DFT results

DFT (r2SCAN) predicts that S_Al at the CSL interface between NiAl(110) and wurtzite AlN(0001̄) with N termination of the AlN (A = 0.93 nm² per solute, coincidence lattice of 8:11 surface meshes, azimuthal rotation 12.4°, AlN strained by 3.7% and -2.7%) (remark: this method missed its lab check; an idealized interface, with no sites tried inside the AlN; a lower, rearranged form isn't counted; the conductor would break within itself first) has a change in ideal work of separation per segregant atom, Rice-Wang thermodynamic model, segregant on the NiAl fracture surface (negative if embrittling) of -1.15 eV and a W_sep(segregated) − W_sep(clean) per unit area, solute on the NiAl fracture surface of -0.20 J/m².
DFT (r2SCAN) predicts that P replacing Al at the θ-CuAl₂(001)/WC-type TaN(0001) coincidence interface (Al-terminated CuAl₂, N-terminated TaN) (A = 1.08 nm² per solute, coincidence lattice of 3:15 surface meshes, azimuthal rotation 15°, TaN strained by 0.1% and -3.7%) (remark: this method missed its lab check; an idealized interface, with no sites tried inside the TaN; may depend strongly on the coverage; the conductor would break within itself first; the fracture surfaces are metastable) has a change in ideal work of separation per segregant atom, Rice-Wang thermodynamic model, segregant on the CuAl₂ fracture surface (negative if embrittling) of -1.08 eV and a W_sep(segregated) − W_sep(clean) per unit area, solute on the CuAl₂ fracture surface of -0.16 J/m².
DFT (r2SCAN) gives Cu-for-Si substitution at the CSL interface of tetragonal MoSi₂(110) and WC-type TaN(0001) (Ta-terminated) (A = 0.71 nm² per solute, coincidence lattice of 4:9 surface meshes, azimuthal rotation 0.1°, TaN strained by 2.8% and 2.5%) (remark: this method missed its lab check; an idealized interface, with no sites tried inside the TaN; the host has moments that may be an artifact; the conductor would break within itself first) a change in ideal work of separation per segregant atom, Rice-Wang thermodynamic model, segregant on the TaN fracture surface (negative if embrittling) of 0.65 eV and a W_sep(segregated) − W_sep(clean) per unit area, solute on the TaN fracture surface of 0.15 J/m².
DFT-PBEsol predicts that Mo at the coincidence-site-lattice interface Cu(111)/bcc Ta(110) (area per solute 0.78 nm², surface cell ratio 14:10, relative rotation 10.2°, residual Ta strain 3.1% / -2.7%) (remark: the same calculation in r2SCAN missed its lab check; an idealized interface, with no sites tried inside the Ta; the conductor would break within itself first) has a change in ideal work of separation per segregant atom, Rice-Wang thermodynamic model, segregant on the Cu fracture surface (negative if embrittling) of 1.01 eV.
DFT (r2SCAN) predicts that interfacial Ag in the Ru(0001)/Ti-TiN(111) coincidence interface (Ti-terminated TiN) (A = 1.01 nm² per solute, coincidence lattice of 16:13 surface meshes, azimuthal rotation 13.9°, TiN strained by 0.3% and 0.3%) (remark: this method missed its lab check; an idealized interface, with no sites tried inside the TiN; the conductor would break within itself first) has a change in ideal work of separation per segregant atom, Rice-Wang thermodynamic model, segregant on the Ru fracture surface (negative if embrittling) of -1.18 eV and a work of separation with solute minus that without, per area (solute on the Ru side of the fracture) of -0.19 J/m².
DFT-PBEsol predicts that Zn at the Σ9 (221)[1-10] symmetric tilt grain boundary in fcc Rh (one solute atom per 0.87 nm²) (remark: only its sign in r2SCAN was checked against measurements) has a solute-induced change in the work of separation per solute atom in the Rice-Wang model, solute staying where cleavage leaves it (negative = embrittling) of -0.43 eV.
RPBE predicts that substitution of Si by C at the coincidence interface formed by the Si-terminated (111) surface of NiSi₂ and the Ta-terminated (0001) surface of WC-type TaN (A = 0.88 nm² per solute, coincidence lattice of 7:12 surface meshes, azimuthal rotation 10.9°, TaN strained by -1% and -1%) (remark: the same calculation in r2SCAN missed its lab check; an idealized interface, with no sites tried inside the TaN; the conductor would break within itself first) has a change in ideal work of separation per segregant atom, Rice-Wang thermodynamic model, segregant on the TaN fracture surface (negative if embrittling) of -1.17 eV.
DFT-PBEsol predicts that Nb solute atom at the [11̄0]-axis Σ11 symmetric tilt CSL boundary on the (113) plane of fcc Ir (area per solute atom of 0.86 nm²) (remark: only its sign in r2SCAN was checked against measurements) has a Rice-Wang strengthening energy per solute atom (positive = strengthening, negative = embrittling), solute in its most stable site on either fracture surface of 0.08 eV.
DFT-PBEsol predicts that Mo on Al sites at the (211) twin boundary in θ-CuAl₂ (area per solute atom of 0.74 nm²) (remark: not checked against measurements) has a solute-induced change in the work of separation per solute atom in the Rice-Wang model, solute staying where cleavage leaves it (negative = embrittling) of 1.64 eV.
DFT-PBEsol gives interfacial Hf in the Rh(111)/Ti-TiN(111) coincidence interface (Ti-terminated TiN) (A = 1.00 nm² per solute, coincidence lattice of 16:13 surface meshes, azimuthal rotation 13.9°, TiN strained by -0.4% and -0.4%) (remark: the same calculation in r2SCAN missed its lab check; an idealized interface, with no sites tried inside the TiN; the conductor would break within itself first) a change in ideal work of separation per segregant atom, Rice-Wang thermodynamic model, segregant on the Rh fracture surface (negative if embrittling) of -0.25 eV.
DFT-PBEsol gives Cr-segregated Ru(0001)/α-quartz SiO₂(0001) coincidence interface, O-terminated (A = 0.82 nm² per solute, coincidence lattice of 13:4 surface meshes, azimuthal rotation 13.9°, SiO₂ strained by -0.9% and -0.9%) (remark: the same calculation in r2SCAN missed its lab check; an idealized interface, with no sites tried inside the SiO2; the fracture surfaces are metastable; the bare oxygen-rich face may have a lower form) a change in ideal work of separation per segregant atom, Rice-Wang thermodynamic model, segregant on the Ru fracture surface (negative if embrittling) of 0.56 eV.
RPBE gives Si solute at the Σ9 (111)/(1̄1̄5)[11̄0] asymmetric tilt GB in fcc Cu (area per solute atom of 1.00 nm²) (remark: only its sign in r2SCAN was checked against measurements) a solute-induced change in the work of separation per solute atom in the Rice-Wang model, solute staying where cleavage leaves it (negative = embrittling) of 0.02 eV.
RPBE predicts that Ca-segregated Cu(111)/Ru(0001) coincidence interface (area per solute 0.72 nm², surface cell ratio 13:12, relative rotation 16.1°, residual Ru strain -2.7% / -2.7%) (remark: the same calculation in r2SCAN missed its lab check; an idealized interface, with no sites tried inside the Ru; the conductor would break within itself first) has a change in ideal work of separation per segregant atom, Rice-Wang thermodynamic model, segregant on the Cu fracture surface (negative if embrittling) of -1.41 eV.
DFT-PBEsol predicts that Si substituting for Hf at the (-111) twin boundary in monoclinic HfO2 (charge 0, one solute atom per 1.32 nm²) (remark: not checked against measurements) has a Rice-Wang strengthening energy per solute atom (positive = strengthening, negative = embrittling), solute in its most stable site on either fracture surface of -0.02 eV.
RPBE predicts that O-segregated Cu(111)/Mo(110) coincidence interface (area per solute 1.11 nm², surface cell ratio 10:8, relative rotation 5.3°, residual Mo strain 0.3% / -1.7%) (remark: the same calculation in r2SCAN missed its lab check; an idealized interface, with no sites tried inside the Mo; the conductor would break within itself first) has a change in ideal work of separation per segregant atom, Rice-Wang thermodynamic model, segregant on the Mo fracture surface (negative if embrittling) of -2.58 eV.
RPBE gives Al-substituting Ni at the [001] symmetric tilt Σ5 (310) grain boundary in CsCl-type IrAl (area per solute atom of 0.85 nm²) (remark: not checked against measurements) a Rice-Wang strengthening energy per solute atom (positive = strengthening, negative = embrittling), solute in its most stable site on either fracture surface of 0.87 eV.
DFT-PBEsol gives substitutional Ta on Si sites at the (131) twin boundary of C54-TiSi₂ (solute coverage of one atom per 0.73 nm², a < b < c setting) (remark: not checked against measurements) a solute-induced change in the work of separation per solute atom in the Rice-Wang model, solute staying where cleavage leaves it (negative = embrittling) of 0.22 eV.
DFT-PBEsol gives Mo on the Ru site at the coincidence interface between RuAl(110) and Si-terminated 3C-SiC(111) (A = 1.64 nm² per solute, coincidence lattice of 13:20 surface meshes, azimuthal rotation 16.1°, SiC strained by 0.8% and -1.3%) (remark: the same calculation in r2SCAN missed its lab check; an idealized interface, with no sites tried inside the SiC) a change in ideal work of separation per segregant atom, Rice-Wang thermodynamic model, segregant on the RuAl fracture surface (negative if embrittling) of -0.33 eV.
r²SCAN+rVV10 gives Mn substituting for Al at the coincidence interface of Al-terminated θ-CuAl2(001) with two sheets of graphene (interfacial area of 1.08 nm² per solute, 3:20 surface-cell matching, rotated 15°, strains of 3.5% and -0.4% applied to the graphene) (remark: the same calculation in r2SCAN missed its lab check; an idealized interface, with no sites tried inside the graphene) a change in ideal work of separation per segregant atom, Rice-Wang thermodynamic model, segregant on the CuAl₂ fracture surface (negative if embrittling) of -0.04 eV and a W_sep(segregated) − W_sep(clean) per unit area, solute on the CuAl₂ fracture surface of -0.01 J/m².
DFT (r2SCAN) predicts that interstitial F at the coincidence interface of B20 CoSi(001) with TiN(001) (A = 0.77 nm² per solute, coincidence lattice of 4:9 surface meshes, azimuthal rotation 0°, TiN strained by -2.4% and -2.4%) (remark: this method missed its lab check; an idealized interface, with no sites tried inside the TiN; r2SCAN probably overstates its magnetism; may not be fully relaxed; the host has moments that may be an artifact; the interface was relaxed in a higher electronic state) has a change in ideal work of separation per segregant atom, Rice-Wang thermodynamic model, segregant on the TiN fracture surface (negative if embrittling) of -2.55 eV and a W_sep(segregated) − W_sep(clean) per unit area, solute on the TiN fracture surface of -0.53 J/m².
DFT-PBEsol predicts that the Mg impurity at a coherent Ir(111)–Ru(0001) interface (area per solute 0.77 nm², surface cell ratio 1:1, relative rotation 0°, residual Ru strain 0.5% / 0.5%) (remark: the same calculation in r2SCAN missed its lab check; an idealized interface, with no sites tried inside the Ru; the conductor would break within itself first) has a change in ideal work of separation per segregant atom, Rice-Wang thermodynamic model, segregant on the Ir fracture surface (negative if embrittling) of -0.86 eV.
DFT-PBEsol gives O interstitial at the Σ3 (111)[11̄0] symmetric tilt grain boundary in CsCl-type RuAl (area per solute atom of 0.62 nm²) (remark: not checked against measurements; the fracture surfaces are metastable) a Rice-Wang strengthening energy per solute atom (positive = strengthening, negative = embrittling), solute in its most stable site on either fracture surface of -1.77 eV.
RPBE predicts that Ge at the (21-31) twin boundary in hcp Ru (one solute atom per 0.93 nm²) (remark: only its sign in r2SCAN was checked against measurements) has a solute-induced change in the work of separation per solute atom in the Rice-Wang model, solute staying where cleavage leaves it (negative = embrittling) of -1.23 eV.
DFT (r2SCAN) predicts that W on a Sc site at the Σ3 (112)[11̄0] symmetric tilt grain boundary of L1_2-ordered Al₃Sc (area per solute atom of 1.64 nm²) (remark: not checked against measurements; the host has moments that may be an artifact; the cut leaves faces that lie above the crystal's plain ones) has a Rice-Wang strengthening energy per solute atom (positive = strengthening, negative = embrittling), solute in its most stable site on either fracture surface of -0.31 eV, a ΔW_sep per unit area with the solute on its preferred fracture surface, at the most stable site of -0.03 J/m² and a surface segregation energy from a substitutional site in bulk Al₃Sc, solute at its most stable site on either fracture surface (negative if bound) of -1.54 eV.
DFT (r2SCAN) predicts that W on the Ni site at the (101) twin boundary in MnP-type NiSi (area per solute atom of 1.01 nm²) (remark: not checked against measurements; the fracture surfaces are metastable) has a Rice-Wang strengthening energy per solute atom (positive = strengthening, negative = embrittling), solute in its most stable site on either fracture surface of -1.09 eV, a ΔW_sep per unit area with the solute on its preferred fracture surface, at the most stable site of -0.17 J/m² and a surface segregation energy from a substitutional site in bulk NiSi, solute at its most stable site on either fracture surface (negative if bound) of -1.29 eV.
DFT (r2SCAN) predicts that Ru at the coincidence-site-lattice interface Rh(111)/bcc Ta(110) (area per solute 0.75 nm², surface cell ratio 6:5, relative rotation 19.5°, residual Ta strain -0.4% / -2.4%) (remark: this method missed its lab check; an idealized interface, with no sites tried inside the Ta; the host has moments that may be an artifact; the conductor would break within itself first) has a change in ideal work of separation per segregant atom, Rice-Wang thermodynamic model, segregant on the Ta fracture surface (negative if embrittling) of -0.33 eV and a work of separation with solute minus that without, per area (solute on the Ta side of the fracture) of -0.07 J/m².
DFT-PBEsol predicts that B_Si at the coincidence-site interface between C54 TiSi₂(001) and bcc-Ta(110) (interfacial solute concentration 1 atom per 1.18 nm², surface meshes matched 6:15, azimuthal rotation 10.7°, epitaxial strains in Ta of 1.6% and 0.2%, Miller indices for a < b < c) (remark: the same calculation in r2SCAN missed its lab check; an idealized interface, with no sites tried inside the Ta; may depend strongly on the coverage; the conductor would break within itself first) has a change in ideal work of separation per segregant atom, Rice-Wang thermodynamic model, segregant on the TiSi₂ fracture surface (negative if embrittling) of -0.02 eV.
RPBE predicts that Br at the Mo Σ3 (112) symmetric tilt GB with [11̄0] tilt axis (bcc) (area per solute atom of 0.73 nm²) (remark: only its sign in r2SCAN was checked against measurements) has a solute-induced change in the work of separation per solute atom in the Rice-Wang model, solute staying where cleavage leaves it (negative = embrittling) of -4.83 eV.
DFT-PBEsol predicts that Ag-for-Si substitution at the β-Si₃N₄(0001)/Si-terminated CoSi₂(111) CSL interface (A = 0.49 nm² per solute, coincidence lattice of 4:1 surface meshes, azimuthal rotation 0°, Si₃N₄ strained by -1.2% and -1.2%) (remark: the same calculation in r2SCAN missed its lab check; an idealized interface, with no sites tried inside the Si3N4; depends on the coverage, as the cell is narrow; the fracture surfaces are metastable) has a change in ideal work of separation per segregant atom, Rice-Wang thermodynamic model, segregant on the CoSi₂ fracture surface (negative if embrittling) of -0.56 eV.
DFT-PBEsol predicts that interfacial Mo in the Cu(111)/Ti-TiN(111) coincidence interface (Ti-terminated TiN) (A = 0.66 nm² per solute, coincidence lattice of 4:3 surface meshes, azimuthal rotation 30°, TiN strained by -2.4% and -2.4%) (remark: the same calculation in r2SCAN missed its lab check; an idealized interface, with no sites tried inside the TiN; the conductor would break within itself first) has a change in ideal work of separation per segregant atom, Rice-Wang thermodynamic model, segregant on the TiN fracture surface (negative if embrittling) of 1.31 eV.
DFT (r2SCAN) predicts that magnesium segregated at the W(001)∥TiN(001) coincidence interface (A = 0.80 nm² per solute, coincidence lattice of 8:9 surface meshes, azimuthal rotation 45°, TiN strained by -0.2% and -0.2%) (remark: this method missed its lab check; an idealized interface, with no sites tried inside the TiN) has a change in ideal work of separation per segregant atom, Rice-Wang thermodynamic model, segregant on the W fracture surface (negative if embrittling) of -1.93 eV and a work of separation with solute minus that without, per area (solute on the W side of the fracture) of -0.38 J/m².
RPBE predicts that Co substituting for Si at the (211) twin boundary in C11b MoSi2 (one solute atom per 0.85 nm²) (remark: not checked against measurements) has a Rice-Wang strengthening energy per solute atom (positive = strengthening, negative = embrittling), solute in its most stable site on either fracture surface of 1.02 eV.